gaseous Rh(OH)2, name: dihydroxorhodium / ωB97M-V//ωB97X-D3(BJ) / Rh 4d weight in the hole orbital created by vertical ionization 52 % / Rh 5s weight in the hole orbital created by vertical ionization 26 % / O 2p weight in the hole orbital created by vertical ionization 19 % / r$_{rms}$ of the orbital vacated on vertical ionisation 1.4 Å
gaseous RhCp(NMe3), name: (cyclopentadienyl)(trimethylamine)rhodium / ωB97M-V//ωB97X-D3(BJ) / Rh 4d weight in the hole orbital created by vertical ionization 46 % / C 2p weight in the hole orbital created by vertical ionization 34 % / Rh 5s weight in the hole orbital created by vertical ionization 12 % / r$_{rms}$ of the orbital vacated on vertical ionisation 1.9 Å